## Cd3SeTe2 (space group Cm), +1% uniaxial strain along [001], other dimensions held
PBEsol results
remark: doubtful: the differences between the cells may be largely numerical noise or rounding
CBM effective mass: 0.05 m_e

## W₂MoTaN₄ (space group No. 156)
PBE results
calculated bandgap energy: 0.00 eV

## InAuPdSn (space group No. 156)
MACE-MPA-0 (machine-learned potential) results
Voigt–Reuss–Hill shear modulus: 18.85 GPa
VRH-averaged elastic modulus E: 52.34 GPa
elastic stiffness coefficient c11: 89.93 GPa
elastic stiffness coefficient c12: 74.31 GPa
elastic stiffness coefficient c13: 57.50 GPa
elastic stiffness coefficient c33: 152.0 GPa

## TaHf2NbC4 (space group Pmmm)
PBEsol results
remark: without LO-TO splitting
top zone-centre optical mode: 691 cm-1